Within r2SCAN+rVV10, Al1 Ba4 Se5 (P$\bar{1}$) is found to have a magnetic moment of 0.00 μ_B/atom.

Cu1 Fe7 O16 Si4 (Pc) was studied in r2SCAN+U, where its magnetic moment equals 0.00 μ_B/atom.

AgRu(SO4)2 (C2/m) was studied in DFT-r2SCAN, where its magnetic moment equals 0.00 μ_B/atom.

Be2 Te3 Zn1 (Cc) was studied in r2SCANh, where its magnetic moment equals 0.00 μ_B/atom.

Within DFT-r2SCAN, GeSe2 (P42/nmc) is found to have a magnetic moment of 0.00 μ_B/atom.

Al1 As1 S4 (P2$_1$/c) was studied in HSE06+D3, where its magnetic moment equals 0.00 μ_B/atom.

tetragonal tungsten bronze Ba$_3$Nb$_5$O$_{15}$ was studied in DFT-r2SCAN, where its magnetic moment equals 0.00 μ_B/atom.

V6GeSi (Pm-3) was studied in DFT-r2SCAN (remark: the magnetic order is undecided), where its magnetic moment equals 0.17 μ_B/atom.

Bi3 Ge2 O11 Pt1 (P222) was studied in DFT-r2SCAN, where its magnetic moment equals 0.00 μ_B/atom.

Within r2SCAN+U, MgCr2O4 (Fd-3m) is found to have a magnetic moment of 0.00 μ_B/atom.

Within DFT-r2SCAN, AuCu3-type MgPd$_3$ is found to have a magnetic moment of 0.00 μ_B/atom.

Within DFT-r2SCAN, SnSO4 (Cmcm) is found to have a magnetic moment of 0.00 μ_B/atom.

Within DFT-r2SCAN, Co3 Ir1 Pd4 (R$\bar{3}$m) (remark: the magnetic order is undecided) is found to have a magnetic moment of 1.06 μ_B/atom.

Ba1 Ge5 Y4 (Cmcm) was studied in DFT-r2SCAN, where its magnetic moment equals 0.00 μ_B/atom.

Within DFT-r2SCAN, Lu2SnS4 (P41212) is found to have a magnetic moment of 0.00 μ_B/atom.

Within r2SCAN+rVV10, Gd1 Ge15 I1 Te31 (P1) (remark: the magnetic order is undecided) is found to have a magnetic moment of 0.15 μ_B/atom.

Within r2SCAN+rVV10, Ba1 O1 Sn1 (P4/nmm) is found to have a magnetic moment of 0.00 μ_B/atom.

Cl1 Mg1 Sb1 Sr1 (P6$_3$mc) was studied in r2SCAN+rVV10, where its magnetic moment equals 0.00 μ_B/atom.

Within DFT-r2SCAN, B1 Ta2 (I4/mcm) is found to have a magnetic moment of 0.00 μ_B/atom.

Within r2SCAN+U, Ce1 O4 Ti1 (I4$_1$/a) is found to have a magnetic moment of 0.00 μ_B/atom.

KBa2IrO6 (P21/c) was studied in r2SCAN+rVV10, where its magnetic moment equals 0.00 μ_B/atom.

Br1 Cl2 In1 (C2/m) was studied in r2SCAN+rVV10, where its magnetic moment equals 0.00 μ_B/atom.

B1 Nb1 Pt7 (P4/mcc) was studied in DFT (LDA), where its magnetic moment equals 0.00 μ_B/atom.

Ga1 Na1 Se4 Te1 Zn3 (P2$_1$2$_1$2$_1$) was studied in r2SCAN+rVV10, where its magnetic moment equals 0.00 μ_B/atom.